Simulation summary

Crystal & Space group & Functional & Remark & Alloy formation enthalpy from the Pmmm parent compounds Au3Ag3In2 and Au3Bi3In2 [meV per atom] \\
\hline
Au6AgBi5In4 & Fmmm & HSE06 & doubtful: the cell and its end members may not have kept one structure & 19.97 \\
Au3AgBi2In2 & Pmmm & PET-OMat-S (machine-learned potential) & doubtful: the cell and its end members may not have kept one structure & 35.22 \\